Computed values

Ni₃Si (space group Pm-3m, #221), vacancy-assisted Mg migration, at a Ni lattice site with a paired Ni vacancy, rich limits bounded by the pure elements or by spontaneously forming vacancies, no competing compounds included | PBEsol on r2SCAN geometries (remark: the same calculation in r2SCAN missed its lab check; an upper bound; diffusion in real samples may be far faster) | diffusion activation energy at the equilibrium vacancy concentration under Ni-rich conditions: 2.68 eV | diffusion activation energy at the equilibrium vacancy concentration under Si-rich conditions: 1.97 eV
O vacancy near the polar 4H-SiC/SiO₂ interfaces (model 3), in a-SiO₂ 0.8 Å from interface 1, the Si-face 4H-SiC(0001)/a-SiO₂ interface | TASK (remark: one site in one model; shallow levels aren't counted) | lowest-energy charge state throughout the 4H-SiC gap: 0.00 e